DFT results

| compound | system | method | remark | quadrupole coupling C_Q of ¹⁷O [MHz] |
|---|---|---|---|---|
| In-Ga-Zn oxide (amorphous, 3:1:1 metal atomic ratio) | O atom (bonded to 2 In and 2 Ga; to 1 In and 3 Ga without the defect; 3.01 Å from the defect) at interstitial H (charge -1; as a hydroxyl; nearest metals Ga at 2.5 Å, In at 2.6 Å, In at 2.6 Å, Ga at 2.6 Å and In at 3.1 Å) | HSE06 on r2SCAN geometries | such values missed their lab check; a learned potential made the glass; metals trap two of the electrons, and in HSE06 such forms are almost never as stable as charge +1 | 1.78 |